| formula | symmetry | system | method | remark | ionization potential [eV] |
|---|---|---|---|---|---|
| NaSiAsTe (010) | #29 | - | r2SCAN | - | 4.1 |
| Ba₃Sc₂Te₂O₁₂ (100) | #132 | - | r2SCAN | - | 5.5 |
| Sr₄AcAsSe₄ (310) | #87 | - | r2SCAN+rVV10 | - | 3.5 |
| CaPaF6 | Fm-3m | (100) surface | r2SCAN | - | 4.2 |
| RbSnP (213̄0) | #186 | - | r2SCAN | - | 2.8 |
| Tl₂WO₄ (101) | #19 | - | r2SCAN+rVV10 | - | 6.2 |
| CaO (101̄0) | #194 | - | r2SCAN | - | 2.9 |
| Ba₁₂HgPt₅O₁₈ (001) | #2 | - | r2SCAN | - | 1.9 |
| Nd2O3 | R-3c | (01-12) surface | r2SCAN | 4f levels left out | 4.3 |
| ThHfO₄ (112) | #88 | - | r2SCAN+rVV10 | - | 6.2 |
| Li2MoO4 | Fd-3m | (100) surface | r2SCAN+U+rVV10 | - | 7.7 |
| TlLu₇Ge₄O₂₀ (101̄) | #2 | - | r2SCAN | - | 7.2 |
| RbInO₂ (101̄4) | #166 | - | r2SCAN | - | 4.1 |
| AgCdIn₂V₃O₁₂ (110) | #15 | - | r2SCAN | - | 6.5 |
| ThSnTe₃ (001) | #62 | - | r2SCAN+rVV10 | - | 5.5 |
| BaZnO₂ (011̄2) | #152 | - | PBEsol | - | 4.4 |
| CuP15 | P-1 | (001) surface | r2SCAN | - | 5.5 |
| ordered Ga₀.₅Al₀.₅Sb (110) | #122 | - | r2SCAN | - | 4.9 |
| Ra₂P₂S₆ (001) | #2 | - | r2SCAN+rVV10 | - | 5.7 |
| ordered Mg₀.₇₅Cd₀.₂₅O (010) | #31 | - | r2SCAN | - | 5.7 |